DFT results

Formula; System; Functional; Remark; Harmonic frequency ω [1/cm]
clean Si(111)-2×2 with adatoms; band of the umbrella of GeH3 bonded to Si (one mode per cell) at the reacting site after the step GeH4(g) → GeH3* + H* (at an adatom and the nearest rest atom (bare Si and bare Si)), cell area 1.5 nm²; rev-vdW-DF2; the product may have lower forms; 747